Calculated properties

DD-PBE0 on HSE06 geometries predicts that an Au-on-Ga substitution in zinc-blende gallium arsenide [F-43m] (charge 0, spin 1, about C3v symmetry, nucleus: As with 3 Ga at 2.42 to 2.43 Å and 1 Au at 2.47 Å, 2.47 Å from the atom with the most spin) (remark: the ground state is unsure; sensitive to the k-mesh; rough, as it's sensitive to the k-mesh; the isotropic part lacks core polarization) has a ⁷⁵As isotropic hfcc of -16.9 MHz and a ⁷⁵As anisotropic HFCC (A∥ − A_iso)/2 of -4.79 MHz.